Crystal; Symmetry; Method; Mean distance from the Hg site to its first shell of neighbours [Å]
HgGaSeTe; C2; DFT-PBE; 3.849
monoclinic KYHg₂Cl₈; Cm; DFT-PBEsol; 2.778